First-principles data

[r²SCAN] monoclinic InAl5Sb6 (Pm, no. 6), Sn dopant on a Sb site (site 3 of 6), Sn doping level: 16.7%: lattice constant a = 7.689 Å, lattice constant b = 4.374 Å, lattice constant c = 10.88 Å, mean distance from the doped site to its 4 nearest neighbours = 2.713 Å, change in volume per atom = 0.247 %